Computed values

| Crystal | Symmetry | Case | Theory | Remark | Result |
|---|---|---|---|---|---|
| Al2SiO5 | No. 63 | - | r2SCAN | - | magnetization M 0.00 μ_B/atom |
| Ca2GaSe4 | No. 14 | - | HSE06 | - | calculated direct band gap 1.51 eV; calculated band gap with SOC 1.46 eV |
| MgBe2S3 | No. 9 | carriers: electrons | HSE06 with spin-orbit coupling where it matters, over all directions | - | electron effective mass 0.40 m_e |
| In6S7 | No. 11 | - | r2SCAN | - | magnetization M 0.00 μ_B/atom |
| AgPS | No. 62 | - | HSE06 | - | calculated direct band gap 1.05 eV; calculated band gap with SOC 0.88 eV |
| UIrSn | No. 189 | - | r2SCAN | the magnetic order is undecided | largest local moment 2.26 μB; magnetization 0.00 T; abs((N_↑ − N_↓)/(N_↑ + N_↓)) at E_F 0.00 %; E(lowest non-FM order) − E(FM) -3 meV per magnetic atom |
| Sc4TaNb3(PO4)8(SO4)4 | No. 1 | - | r2SCANh | - | volume per atom 14.5 Å³ per atom |
| AgZn2GaSe4 | I-42m | - | r2SCAN | - | shear modulus 24 GPa; E 63 GPa |